Simulation summary

According to LDA, trigonal Ba2CaScTi2O9 in P-3m1 has a DOS near E_F (about ±0.4 eV) of 0.486 states/eV per atom.

At the HSE06 level, Sn3HfS3Se5 in P3m1 (+2% biaxial strain in the (0001) plane, other dimensions held) shows a theoretical electronic band gap of 1.45 eV.

According to PET-OMat-S (machine-learned potential), orthorhombic Rh2NiCuAl6 in Amm2 has a lowest zone-center optical phonon frequency (negative if imaginary) of -48.82 cm^-1.

At the r2SCAN level, tetragonal ZnSnSb2 in I-42d (under uniaxial strain of +3% in the [100] direction) (remark: doubtful: the gap is so narrow that the bands may be crossed or inverted) shows a theoretical electronic band gap of 0.05 eV. Experiment gives unstrained ZnSnSb2 (chalcopyrite, I-42d) a band gap of 0.4 eV.